Calculated properties

PBE+U run on Rb₃Cr₂F₉ [#194] finished: maximum local spin moment = 2.890 Bohr magnetons
PBEsol+D3(BJ) run on Bi4SSe3I4 [Pm] finished: electron band mass = 0.30 m_e
LAK run on HgZnSe₂ [#156] (remark: doubtful: it includes the strain energy of another functional's geometry) finished: formation energy = -0.4 eV per atom
MACE-MPA-0 (machine-learned potential) run on LiNiO2 [I41/amd] finished: E − E(R-3m) = 16.78 meV/atom